DFT results

r2SCAN gives Zr2Pd2Ag (space group I4/mmm) a crystallographic density Dx of 9.03 g/cm³, a decomposition energy (negative if stable) of 48 meV atom⁻¹, a cohesive energy of 4.99 eV/atom and a density of states at the Fermi level of 0.56 per eV per atom.

r2SCAN predicts that PtGaO4 (space group I41md) has a crystallographic density Dx of 8.74 g/cm³, a decomposition energy (negative if stable) of 34 meV atom⁻¹ and a cohesive energy of 4.46 eV/atom.

r2SCAN predicts that Hf5BN4 (space group I4/m) has a crystallographic density Dx of 13.23 g/cm³, a decomposition energy (negative if stable) of -1 meV atom⁻¹, a cohesive energy of 7.43 eV/atom and a density of states at the Fermi level of 0.23 per eV per atom.

r2SCAN gives SrTm7Ta8C16 (space group P-1) a crystallographic density Dx of 11.68 g/cm³, a decomposition energy (negative if stable) of 90 meV atom⁻¹ and a density of states at the Fermi level of 0.15 per eV per atom.

r2SCAN predicts that Cd4TeSe2S (space group I-42m) has a crystallographic density Dx of 5.43 g/cm³, a decomposition energy (negative if stable) of 12 meV atom⁻¹ and a cohesive energy of 2.53 eV/atom.

r2SCAN gives Zr10Al3Sb3 (space group Fmm2) a crystallographic density Dx of 6.59 g/cm³, a decomposition energy (negative if stable) of 4 meV atom⁻¹, a cohesive energy of 5.38 eV/atom and a density of states at the Fermi level of 0.58 per eV per atom.

r2SCAN predicts that Sc2Cu17 (space group P63/mmc) has a crystallographic density Dx of 7.95 g/cm³, a decomposition energy (negative if stable) of 37 meV atom⁻¹, a cohesive energy of 3.98 eV/atom and a density of states at the Fermi level of 0.45 per eV per atom.

r2SCAN predicts that Hf2IrN2 (space group I4/mmm) has a crystallographic density Dx of 12.83 g/cm³, a decomposition energy (negative if stable) of 743 meV atom⁻¹, a cohesive energy of 6.76 eV/atom and a density of states at the Fermi level of 0.20 per eV per atom.

r2SCAN+rVV10 gives BiTh3Te2 (space group P4/mmm) a crystallographic density Dx of 11.09 g/cm³, a decomposition energy (negative if stable) of 14 meV atom⁻¹, a cohesive energy of 5.52 eV/atom and a density of states at the Fermi level of 0.50 per eV per atom.

r2SCAN+rVV10 predicts that Ca5Sb2Te2 (space group Cmce) has a crystallographic density Dx of 4.15 g/cm³, a decomposition energy (negative if stable) of 32 meV atom⁻¹ and a cohesive energy of 3.92 eV/atom.

r2SCAN predicts that LiPa3O8 (space group Pm-3m) has a crystallographic density Dx of 9.13 g/cm³, a decomposition energy (negative if stable) of -30 meV atom⁻¹ and a cohesive energy of 7.32 eV/atom.

r2SCAN+rVV10 predicts that NaTlBi4 (space group Cmcm) has a crystallographic density Dx of 9.49 g/cm³, a decomposition energy (negative if stable) of 49 meV atom⁻¹, a cohesive energy of 2.37 eV/atom and a density of states at the Fermi level of 0.47 per eV per atom.

r2SCAN gives Mg2Ag3 (space group I4/mmm) a crystallographic density Dx of 6.94 g/cm³, a decomposition energy (negative if stable) of 11 meV atom⁻¹, a cohesive energy of 2.57 eV/atom and a density of states at the Fermi level of 0.27 per eV per atom.

r2SCAN gives Pb5Zr3Ti2O15 (space group Cm) a crystallographic density Dx of 7.89 g/cm³, a decomposition energy (negative if stable) of 33 meV atom⁻¹ and a cohesive energy of 5.96 eV/atom.

r2SCAN+rVV10 predicts that Hf6NiGa2 (space group P-62m) has a crystallographic density Dx of 12.34 g/cm³, a decomposition energy (negative if stable) of -3 meV atom⁻¹, a cohesive energy of 6.11 eV/atom and a density of states at the Fermi level of 0.87 per eV per atom.

r2SCAN gives SrGe7P10 (space group P1) a crystallographic density Dx of 3.82 g/cm³, a decomposition energy (negative if stable) of 43 meV atom⁻¹ and a cohesive energy of 3.65 eV/atom.